First-principles data

At the DFT (PBEsol) level, MgCo2O4 [No. 227] shows a compression modulus of 213 GPa.